Computed values

BaCaZn(110) slab (#129), 5.4 Å thick film / HSE / density of states within about 0.2 eV of the Fermi level: 0.866 states/eV per atom
Sc4Zn3Al (R-3m), neutral Sc vacancy (14-fold site), 32-atom cell / r2SCAN+D3(BJ) / density of states within about 0.4 eV of the Fermi level: 0.686 states/eV per atom
Pt2NiGe4 (R-3m), (11-20) surface, 3.9 Å film / GGA-PBEsol / calculated band gap: 0.00 eV
FeCo2Ni(11-20) slab (#160), 6.2 Å thick film / GGA-PBEsol / density of states within about 0.2 eV of the Fermi level: 1.156 states/eV per atom / spin polarisation near the Fermi level: -69.74 % / largest spin moment on one atom: 2.940 μB
Ag2Al (#189), Va_Al[0] center (site 1 of 2), 27-atom simulation cell, Al-rich chemical potentials / PET-OMAD-S (machine-learned potential) / defect formation energy: 0.87 eV
Ba2MoO4 (#139), B_i[0] center, 35-atom supercell, referenced to the pure elements / GGA-PBEsol / defect formation energy: 6.69 eV
RbGeSbBr6 (P312), neutral Li interstitial, 27-atom cell / GGA-PBEsol (remark: doubtful: the cell's symmetry or starting geometry may have kept it from a lower structure) / largest spin moment on one atom: 0.367 μB
Sc7Rh2Se2 (#44) / HSE / calculated band gap: 0.00 eV
Hf4AuZnC2 (P-6m2) / HSE (remark: doubtful: it includes the strain energy of another functional's geometry) / energy of formation: -0.68 eV/atom
Mg3Zr4 (#139) / r²SCAN / calculated band gap: 0.00 eV
K2Mo3As3 (#187), Ge_As center (site 1 of 2), on 1 of 12 sublattice sites / LDA / density of states within about 0.4 eV of the Fermi level: 0.559 states/eV per atom
TlInAs2P4Se12 (#1) / HSE / calculated band gap: 1.89 eV
BaMgGe (#198) / HSE / mean electron mass: 0.27 m_e
Nb2Mo3S7Se3, Nb_Se[0] center (site 2 of 3) in a sheet, simulation box of 30 atoms / r2SCAN+D3(BJ) (remark: doubtful) / work function: 5.90 eV
In3GaP2As2 (#42), Va_P[0] center, 32-atom supercell, referenced to the pure elements / GGA-PBEsol / defect formation energy: 2.42 eV
Mg2Pd3Cu3 (#47), Zn_Cu center (next to 4 Cu, 4 Mg and 4 Pd), on 1 of 12 sublattice sites / r2SCAN+SOC / density of states within about 0.4 eV of the Fermi level: 0.229 states/eV per atom
Pd3Au3Ag3In5Sn (#146) / PET-OMat-S (machine-learned potential) / volume: 20.8 Å³/atom
SrMg2Ag2Sn2(10-10) slab (#166), 5.4 Å thick film / r²SCAN / density of states within about 0.2 eV of the Fermi level: 0.327 states/eV per atom
AgBSe2(110) slab (#122), 8.0 Å thick film / r²SCAN / ionization energy: 5.61 eV
Ti4Ir3 (P63/m), (10-10) surface, 12.9 Å film / optB88-vdW / work function: 3.34 eV
H2Ti6O13 (#12), Va_Ti[0] center (site 2 of 3), 42-atom supercell, referenced to the pure elements / HSE (remark: doubtful: the cell isn't fully relaxed) / defect formation energy: 16.13 eV
Mn5Si3-type Zr5Si3 (P63/mcm), Co substituting for Si, 1 in 12 / HSE03 / density of states within about 0.4 eV of the Fermi level: 0.530 states/eV per atom
Sn5PbSiO8 (#44), two solute atoms far from each other / PET-OMAD-S (machine-learned potential) (remark: doubtful: the cells may differ in a second way, such as a distortion that only some of them made, so their differences needn't come from the stated change) / interaction energy of the pair (negative for attraction): -0.100 eV
CsFeGaF6 (#149), O_i[0] center, simulation box of 27 atoms / r²SCAN / largest shift of a host atom: 2.594 Å